Simulation summary

Ba2Au4Zn3Ga (P-4m2) / r²SCAN+D4 / density of electronic states g(E) within roughly 0.2 eV on either side of the Fermi level: 0.412 states/eV per atom